tetragonal BaZn₃Si [I4mm, no. 107] / DFT-HSE06 / computed band gap 0.0 eV
orthorhombic TiCu₅ [Cmmm, no. 65] / DFT-r2SCAN / density of states within about 0.2 eV of the Fermi level 0.701 states/eV per atom
trigonal Ga₂AlAs₃ [P3̄m1, no. 164], constrained to the In₂AlAs₃ lattice / rSCAN / density of states within about 0.2 eV of the Fermi level 0.561 states/eV per atom
orthorhombic TaCo₂B₄ [Immm, no. 71] / DFT-PBEsol / lowest optical phonon at the zone centre (negative if imaginary) 172.1 cm⁻¹
ScGaZnO4 [R3m] / DFT-PBEsol / volume 11 Å³/atom
cubic CaAu₂In [Fm3̄m, no. 225] / rSCAN / volume 21 Å³/atom
orthorhombic Cu₂CdSnS₂Te₂ [Fmm2, no. 42] / DFT-HSE06 / volume 26 Å³/atom
Sr4CaS5 [I4/mmm] / WC / computed smallest direct gap 2.386 eV
MAX-phase V₂GaC, uniaxial strain ε = +3.6% along [112̄0] / DFT-r2SCAN / volume 12 Å³/atom
NaK2TlBr4 [Cmmm] / DFT-PBEsol / energy of formation -1.6 eV/atom
Cd3HgSTe3 [P3m1], -1% uniaxial strain along [11-20] / DFT-r2SCAN / energy relative to the unstrained cell 0.406 meV/atom / uniaxial stress, positive in tension -0.400 GPa
tetragonal ordered MgSi₀.₅Ge₀.₅As₂ [I4̄, no. 82] / MACE-MPA-0 (machine-learned potential) / volume 25 Å³/atom